Computed values

At the BLYP level, AuGeAs2 in C2/m (at 5 GPa) shows an electronic density of states near the Fermi level (within about 0.2 eV) of 0.372 states/eV per atom and a mean Fermi velocity ⟨v_F⟩ of 8.669 10⁵ m/s.
According to DFT-PBEsol, Ta4CN3 in P2/m has an electronic density of states near the Fermi level (within about 0.2 eV) of 0.290 states/eV per atom, a Voigt–Reuss–Hill shear modulus of 214.6 GPa, an isotropic Young's modulus in the Voigt–Reuss–Hill (VRH) scheme of 536.1 GPa, a Poisson's ratio (Hill) of 0.249, a longitudinal acoustic velocity (polycrystalline average) of 6.475 km/s and a polycrystalline shear wave velocity of 3.742 km/s.
According to r²SCAN+SOC, Mg3Sc in P6_3/mmc has an electronic density of states near the Fermi level (within about 0.2 eV) of 0.882 states/eV per atom.
According to DFT (LDA), MgCdPd3Si in R3m (+1.6% uniaxial strain along [1-100]) has an electronic density of states near the Fermi level (within about 0.2 eV) of 0.222 states/eV per atom.
According to WC, MgCo2Al3 in P4/mmm (on the lattice of MgRu2Al3) has an electronic density of states near the Fermi level (within about 0.2 eV) of 0.430 states/eV per atom, a spin polarization near E_F of -3.64 % and a largest on-site spin moment of 0.622 μB.
According to WC, B2 ruthenium monosilicide has an electronic density of states near the Fermi level (within about 0.2 eV) of 0.113 states/eV per atom.
At the DFT-r2SCAN level, GeNbSi2C3Sn in Cm shows an electronic density of states near the Fermi level (within about 0.2 eV) of 0.404 states/eV per atom.
At the DFT-PBEsol level, Sc2CuGa3 in P3m1 shows an electronic density of states near the Fermi level (within about 0.2 eV) of 0.250 states/eV per atom, a Voigt–Reuss–Hill shear modulus of 68.25 GPa, an isotropic Young's modulus in the Voigt–Reuss–Hill (VRH) scheme of 165.4 GPa, a second-order elastic constant C11 of 196.0 GPa, a second-order elastic constant C12 of 73.52 GPa and a second-order elastic constant C13 of 47.37 GPa.
According to DFT-r2SCAN, Ba2NiSbO6 in Fm-3m has an electronic density of states near the Fermi level (within about 0.2 eV) of 0.166 states/eV per atom.
At the AM05 level, CuAgZn2 in Fm-3m shows an electronic density of states near the Fermi level (within about 0.2 eV) of 0.236 states/eV per atom and a mean Fermi velocity ⟨v_F⟩ of 14.15 10⁵ m/s.
According to DFT-r2SCAN, MgTaNi2 in P4/mmm has an electronic density of states near the Fermi level (within about 0.2 eV) of 0.492 states/eV per atom, a mean Fermi velocity ⟨v_F⟩ of 4.399 10⁵ m/s, an isotropically averaged Drude plasma energy of 4.552 eV, an intraband plasma frequency ω_p (E ∥ ab) of 4.709 eV, a Drude plasma energy ħω_p along the c axis of 4.221 eV and a direction-averaged ρλ of 12.45 10⁻¹⁶ Ω m².
At the MGGAC level, BaPdGe2 in R-3m shows an electronic density of states near the Fermi level (within about 0.2 eV) of 0.335 states/eV per atom and a mean Fermi velocity ⟨v_F⟩ of 5.871 10⁵ m/s.
According to vdW-DF3-opt1, Ti2NbAl3 in P-6m2 has an electronic density of states near the Fermi level (within about 0.2 eV) of 1.110 states/eV per atom.
At the DFT-r2SCAN level, Nb2TaMo in C2/m shows an electronic density of states near the Fermi level (within about 0.2 eV) of 1.083 states/eV per atom, a mean Fermi velocity ⟨v_F⟩ of 5.537 10⁵ m/s, an isotropically averaged Drude plasma energy of 8.137 eV and a direction-averaged ρλ of 5.237 10⁻¹⁶ Ω m².
At the DFT-r2SCAN level, B2 CoGa in Pm-3m shows an electronic density of states near the Fermi level (within about 0.2 eV) of 0.628 states/eV per atom, a mean Fermi velocity ⟨v_F⟩ of 2.626 10⁵ m/s, an isotropically averaged Drude plasma energy of 4.080 eV and a direction-averaged ρλ of 15.70 10⁻¹⁶ Ω m².
At the rVV10 level, ScGeSe3 in Cmc2_1 shows an electronic density of states near the Fermi level (within about 0.2 eV) of 0.337 states/eV per atom.
According to DFT-PBEsol, Pt2Mo-type MoNi2 (-1.5% (001) biaxial strain) has an electronic density of states near the Fermi level (within about 0.2 eV) of 0.694 states/eV per atom, a mean Fermi velocity ⟨v_F⟩ of 3.814 10⁵ m/s, an E_strained − E_unstrained of 7.999 meV/atom and an average in-plane stress (tensile positive) of -7.276 GPa.
At the PBEsol+SOC level, Co2AlNi2 in C2/m shows an electronic density of states near the Fermi level (within about 0.2 eV) of 1.112 states/eV per atom, a largest on-site spin moment of 1.284 μB and a magnitude of the largest atomic orbital magnetic moment of 0.070 μB.
At the DFT-HSE06 level, AgCu2In in Ama2 shows an electronic density of states near the Fermi level (within about 0.2 eV) of 0.283 states/eV per atom.
According to DFT-HSE06, Ta4N3 in I4/mmm has an electronic density of states near the Fermi level (within about 0.2 eV) of 0.231 states/eV per atom.
At the DFT-r2SCAN level, TaTi5Rh2 in P-4m2 shows an electronic density of states near the Fermi level (within about 0.2 eV) of 1.222 states/eV per atom.
According to DFT-r2SCAN, Ta2CuAl5 in P4/mmm has an electronic density of states near the Fermi level (within about 0.2 eV) of 0.485 states/eV per atom.
According to r²SCAN+rVV10, Rh2NiInB in P4/mmm (remark: doubtful: the average over energy may be far from the value at the Fermi level itself, and can even change the other way) has an electronic density of states near the Fermi level (within about 0.2 eV) of 0.183 states/eV per atom.
At the LAK level, TaMoW2 in Fm-3m (at the lattice parameters of TaNbW2) shows an electronic density of states near the Fermi level (within about 0.2 eV) of 0.386 states/eV per atom.
According to BEEF-vdW, Ca2Ag in I4/mmm has an electronic density of states near the Fermi level (within about 0.2 eV) of 0.960 states/eV per atom, a mean Fermi velocity ⟨v_F⟩ of 4.089 10⁵ m/s, an isotropically averaged Drude plasma energy of 4.418 eV, an intraband plasma frequency ω_p (E ∥ ab) of 4.356 eV, a Drude plasma energy ħω_p along the c axis of 4.541 eV and a direction-averaged ρλ of 14.30 10⁻¹⁶ Ω m².
According to DFT (LDA), ordered GaP0.2Sb0.8 in R3m (at the lattice parameters of In5PSb4) has an electronic density of states near the Fermi level (within about 0.2 eV) of 0.078 states/eV per atom.
At the rev-vdW-DF2 level, CaPdCu in Imma shows an electronic density of states near the Fermi level (within about 0.2 eV) of 0.305 states/eV per atom.
At the OFR2 level, SrZn2InSi in I4mm shows an electronic density of states near the Fermi level (within about 0.2 eV) of 0.232 states/eV per atom.
At the BEEF-vdW level, hcp metallic lead (initial structure: C2/m) shows an electronic density of states near the Fermi level (within about 0.2 eV) of 0.608 states/eV per atom and a mean Fermi velocity ⟨v_F⟩ of 10.59 10⁵ m/s.
At the DFT-PBEsol level, VNb3C2N2 in P3m1 shows an electronic density of states near the Fermi level (within about 0.2 eV) of 0.583 states/eV per atom, a Voigt–Reuss–Hill shear modulus of 170.8 GPa, an isotropic Young's modulus in the Voigt–Reuss–Hill (VRH) scheme of 432.4 GPa, a second-order elastic constant C11 of 537.9 GPa, a second-order elastic constant C12 of 200.1 GPa and a second-order elastic constant C13 of 130.5 GPa.
At the DFT-HSE06 level, In2SiS in R-3m shows an electronic density of states near the Fermi level (within about 0.2 eV) of 0.333 states/eV per atom and a mean Fermi velocity ⟨v_F⟩ of 9.375 10⁵ m/s.
According to DFT-PBEsol, Ir2PtNiAl2 in P4mm has an electronic density of states near the Fermi level (within about 0.2 eV) of 0.758 states/eV per atom, a Voigt–Reuss–Hill shear modulus of 98.89 GPa, an isotropic Young's modulus in the Voigt–Reuss–Hill (VRH) scheme of 261.5 GPa, a second-order elastic constant C11 of 343.2 GPa, a second-order elastic constant C12 of 174.6 GPa and a second-order elastic constant C13 of 214.7 GPa.